Task: estimate the r²SCAN result for RbCd4P2As (space group R-3m) (+0.5% biaxial strain in the (0001) plane) (remark: without LO-TO splitting).
Answer: highest zone-center phonon frequency 273 cm-1

Q: What does LDA give for ZrHfCO (space group P4/mmm)?
A: The volume is 11.8 Å³/atom.